First-principles data

orthorhombic AgCoF4 [Cmmm], (010)-oriented surface, thickness t = 7.2 Å / HSE06 (remark: not the ground state) / average distance from each atom to its closest neighbor 1.988 Å / film thickness (nucleus to nucleus) 6.475 Å / minimum atomic pair distance r_min 1.841 Å
tetragonal SnS2 (tin disulfide) [I4_1/amd], Ru on the Sn site, 1 of 8 replaced / AM05 / total spin magnetic moment of the cell 1.998 μ_B / maximum site-projected spin moment 1.054 μ_B
PtPdGe [P4/nmm] / PBEsol / volume 15 A^3/atom
triclinic LaNiCu11 [P-1], neutral antisite Ni on the Cu sublattice (next to 8 Cu and 2 Ni), 26-atom simulation cell / r2SCAN / average outward displacement of the defect's nearest neighbors -0.020 Å / maximum change in position of a host atom 0.048 Å
SrPt2ZnGe, slab model of the (100) surface, ~9 Å thick, indexed on the ordered crystal's axes, outermost Pt replaced by Ni / r2SCAN (remark: doubtful) / N(E) within ~0.2 eV of EF 0.469 states/eV per atom
monoclinic La3Pd2Ni7 [C2/m], Au on the Pd site, 1 of 6 replaced / PET-OMat-S (machine-learned potential) / substitution energy 0.1 eV
trigonal InSbSe3 [P3m1], nanosheet, 1 ML / HSE06+D3 (remark: doubtful) / EA 4.4 eV
tetragonal Ba2GeO4 (barium orthogermanate) [I4/mmm], (001)-oriented surface, thickness t = 19.4 Å / HSEsol / calculated band gap 3.3 eV